Calculated properties

Crystal	Space group	System	Method	Remark	Result
Al7BN8	Cm	point defect W_B, an ordered alloy	DD-RSH-CAM	spin-orbit coupling matters here, and is left out; less sure for a partly filled d or f shell	transition level above valence band (0/-1) 4.61 eV; transition level below conduction band (0/-1) 1.28 eV
amorphous Ga-Zn mixed oxide with a molar Ga-to-Zn ratio of 5:1	-	O atom (neighbours Ga at 1.82 Å (which has 4 O), Ga at 1.95 Å (4 O), Zn at 1.99 Å (4 O)), defect-free, quenched sample 6, 1 eV broadening, energy scale calibrated to ZnO's measured peak	r2SCAN with half a core hole	such values missed their lab check; a learned potential made the glass	onset of the O K-edge absorption (where the cross-section reaches 0.25 Mb) 532.23 eV; centroid of the O K-edge absorption (over 528 to 548 eV) 539.16 eV; peak energy of the O K-edge absorption (1st of 4 peaks) 534.9 eV; peak energy of the O K-edge absorption (2nd of 4 peaks) 536.6 eV; peak energy of the O K-edge absorption (3rd of 4 peaks) 539.3 eV; peak energy of the O K-edge absorption (4th of 4 peaks) 546.2 eV